{"compound": "KBaFeO3", "space_group": "Cmce", "method": "r²SCAN+U shifted to the HSE06 gap", "static index of refraction (electronic only)": 1.83, "high-frequency dielectric constant ε_∞": 3.36, "index of refraction n for 589 nm light": 1.88, "optical birefringence (λ → ∞)": 0.041, "birefringence Δn at 589 nm": 0.046, "Abbe number": 27}
{"compound": "TlLaS2", "space_group": "R-3m", "method": "r²SCAN+rVV10 shifted to the HSE06 gap", "static index of refraction (electronic only)": 2.53, "high-frequency dielectric constant ε_∞": 6.39, "index of refraction n for 589 nm light": 2.70, "optical birefringence (λ → ∞)": 0.001, "birefringence Δn at 589 nm": 0.002, "Abbe number": 11}
{"compound": "KBiP4O12", "space_group": "P21", "method": "r²SCAN shifted to the HSE06 gap + spin-orbit coupling", "static index of refraction (electronic only)": 1.69, "high-frequency dielectric constant ε_∞": 2.87, "index of refraction n for 589 nm light": 1.72, "optical birefringence (λ → ∞)": 0.008, "birefringence Δn at 589 nm": 0.009, "Abbe number": 44}
{"compound": "Li3PtRh3O8", "space_group": "R-3m", "method": "r²SCAN shifted to the HSE06 gap", "static index of refraction (electronic only)": 2.39, "high-frequency dielectric constant ε_∞": 5.71, "index of refraction n for 589 nm light": 2.50, "optical birefringence (λ → ∞)": 0.341, "birefringence Δn at 589 nm": 0.391, "Abbe number": 16}
{"compound": "Ba4Sm4Zn3PtO15", "space_group": "P63mc", "method": "r²SCAN shifted to the HSE06 gap", "static index of refraction (electronic only)": 2.04, "high-frequency dielectric constant ε_∞": 4.18, "index of refraction n for 589 nm light": 2.09, "optical birefringence (λ → ∞)": 0.016, "birefringence Δn at 589 nm": 0.017, "Abbe number": 32}
{"compound": "Ba2GdInSe5", "space_group": "Cmc21", "method": "r²SCAN+rVV10 shifted to the HSE06 gap", "static index of refraction (electronic only)": 2.48, "high-frequency dielectric constant ε_∞": 6.17, "index of refraction n for 589 nm light": 2.75, "optical birefringence (λ → ∞)": 0.069, "birefringence Δn at 589 nm": 0.112, "photon energy at which the direct absorption coefficient reaches 1 μm⁻¹ [eV]": 2.14}
{"compound": "MnSnF4", "space_group": "C2", "method": "r²SCAN+U+rVV10 shifted to the HSE06 gap", "static index of refraction (electronic only)": 1.72, "high-frequency dielectric constant ε_∞": 2.96, "index of refraction n for 589 nm light": 1.76, "optical birefringence (λ → ∞)": 0.067, "birefringence Δn at 589 nm": 0.083, "Abbe number": 26}
{"compound": "LiAgSn2Cl6", "space_group": "R3", "method": "r²SCAN+rVV10 shifted to the HSE06 gap", "static index of refraction (electronic only)": 1.99, "high-frequency dielectric constant ε_∞": 3.95, "index of refraction n for 589 nm light": 2.05, "optical birefringence (λ → ∞)": 0.034, "birefringence Δn at 589 nm": 0.043, "Abbe number": 21}
{"compound": "Y4Al4O11", "space_group": "P1", "method": "r²SCAN shifted to the HSE06 gap", "static index of refraction (electronic only)": 2.11, "high-frequency dielectric constant ε_∞": 4.44, "index of refraction n for 589 nm light": 2.21, "optical birefringence (λ → ∞)": 0.107, "birefringence Δn at 589 nm": 0.180, "Abbe number": 11}
{"compound": "Na3NdBi2S6", "space_group": "C2/m", "method": "r²SCAN shifted to the HSE06 gap", "static index of refraction (electronic only)": 2.64, "high-frequency dielectric constant ε_∞": 6.96, "index of refraction n for 589 nm light": 2.87, "optical birefringence (λ → ∞)": 0.194, "birefringence Δn at 589 nm": 0.265, "Abbe number": 8.8}
{"compound": "Cs2LiVI6", "space_group": "C2/m", "method": "r²SCAN+U+rVV10 shifted to the HSE06 gap", "static index of refraction (electronic only)": 2.06, "high-frequency dielectric constant ε_∞": 4.23, "index of refraction n for 589 nm light": 2.46, "optical birefringence (λ → ∞)": 0.020, "birefringence Δn at 589 nm": 0.211, "photon energy at which the direct absorption coefficient reaches 1 μm⁻¹ [eV]": 2.05}
{"compound": "Rb2NaNbS4", "space_group": "P-1", "method": "r²SCAN+rVV10 shifted to the HSE06 gap", "static index of refraction (electronic only)": 2.07, "high-frequency dielectric constant ε_∞": 4.29, "index of refraction n for 589 nm light": 2.19, "optical birefringence (λ → ∞)": 0.048, "birefringence Δn at 589 nm": 0.058, "Abbe number": 11}
{"compound": "Cs4PdP2S8", "space_group": "P-1", "method": "r²SCAN+rVV10 shifted to the HSE06 gap", "static index of refraction (electronic only)": 2.04, "high-frequency dielectric constant ε_∞": 4.15, "index of refraction n for 589 nm light": 2.12, "optical birefringence (λ → ∞)": 0.201, "birefringence Δn at 589 nm": 0.254, "Abbe number": 16}
{"compound": "Li3AuSe2", "space_group": "Ibam", "method": "r²SCAN shifted to the HSE06 gap", "static index of refraction (electronic only)": 2.36, "high-frequency dielectric constant ε_∞": 5.59, "index of refraction n for 589 nm light": 2.51, "optical birefringence (λ → ∞)": 0.106, "birefringence Δn at 589 nm": 0.107, "Abbe number": 12}
{"compound": "Ce(HPO3)2", "space_group": "P-3m1", "method": "r²SCAN+rVV10 shifted to the HSE06 gap", "static index of refraction (electronic only)": 1.79, "high-frequency dielectric constant ε_∞": 3.19, "index of refraction n for 589 nm light": 1.85, "optical birefringence (λ → ∞)": 0.117, "birefringence Δn at 589 nm": 0.142, "Abbe number": 15}
{"compound": "KCl5", "space_group": "Cm", "method": "r²SCAN+rVV10 shifted to the HSE06 gap", "static index of refraction (electronic only)": 1.84, "high-frequency dielectric constant ε_∞": 3.39, "index of refraction n for 589 nm light": 1.92, "optical birefringence (λ → ∞)": 0.599, "birefringence Δn at 589 nm": 0.709, "Abbe number": 15}
{"compound": "CsAuF6", "space_group": "R-3", "method": "r²SCAN shifted to the HSE06 gap", "static index of refraction (electronic only)": 1.67, "high-frequency dielectric constant ε_∞": 2.78, "index of refraction n for 589 nm light": 1.70, "optical birefringence (λ → ∞)": 0.008, "birefringence Δn at 589 nm": 0.008, "Abbe number": 31}
{"compound": "C9H3N3", "space_group": "P21", "method": "r²SCAN+rVV10 shifted to the HSE06 gap", "static index of refraction (electronic only)": 1.79, "high-frequency dielectric constant ε_∞": 3.21, "index of refraction n for 589 nm light": 1.85, "optical birefringence (λ → ∞)": 0.455, "birefringence Δn at 589 nm": 0.515, "Abbe number": 17}
{"compound": "VOF3", "space_group": "P21/c", "method": "r²SCAN+rVV10 shifted to the HSE06 gap", "static index of refraction (electronic only)": 1.93, "high-frequency dielectric constant ε_∞": 3.74, "index of refraction n for 589 nm light": 1.99, "optical birefringence (λ → ∞)": 0.239, "birefringence Δn at 589 nm": 0.269, "Abbe number": 22}
{"compound": "TlAuI6", "space_group": "P-1", "method": "r²SCAN+rVV10 shifted to the HSE06 gap", "static index of refraction (electronic only)": 2.89, "high-frequency dielectric constant ε_∞": 8.33, "index of refraction n for 589 nm light": 3.61, "optical birefringence (λ → ∞)": 0.651, "birefringence Δn at 589 nm": 1.589, "photon energy at which the direct absorption coefficient reaches 1 μm⁻¹ [eV]": 1.61}
{"compound": "Cs2TbHoS4", "space_group": "P-3m1", "method": "r²SCAN+rVV10 shifted to the HSE06 gap", "static index of refraction (electronic only)": 2.18, "high-frequency dielectric constant ε_∞": 4.75, "index of refraction n for 589 nm light": 2.28, "optical birefringence (λ → ∞)": 0.052, "birefringence Δn at 589 nm": 0.064, "Abbe number": 16}
{"compound": "Cs2KZrCl6", "space_group": "Fm-3m", "method": "r²SCAN+rVV10 shifted to the HSE06 gap", "static index of refraction (electronic only)": 1.73, "high-frequency dielectric constant ε_∞": 3.00, "index of refraction n for 589 nm light": 1.60, "photon energy at which the direct absorption coefficient reaches 1 μm⁻¹ [eV]": 1.66, "computed onset–gap separation (E_onset − E_gap) [eV]": 0.18, "photon energy at which the direct absorption coefficient reaches 10 μm⁻¹ [eV]": 1.66}
{"compound": "Tl2PdI4", "space_group": "P4/mmm", "method": "r²SCAN+rVV10 shifted to the HSE06 gap", "static index of refraction (electronic only)": 2.38, "high-frequency dielectric constant ε_∞": 5.65, "index of refraction n for 589 nm light": 2.62, "optical birefringence (λ → ∞)": 0.295, "birefringence Δn at 589 nm": 0.477, "photon energy at which the direct absorption coefficient reaches 1 μm⁻¹ [eV]": 2.46}
{"compound": "Mn2Os(CN)6", "space_group": "P-31m", "method": "r²SCAN shifted to the HSE06 gap", "static index of refraction (electronic only)": 2.02, "high-frequency dielectric constant ε_∞": 4.10, "index of refraction n for 589 nm light": 2.09, "optical birefringence (λ → ∞)": 0.231, "birefringence Δn at 589 nm": 0.261, "Abbe number": 22}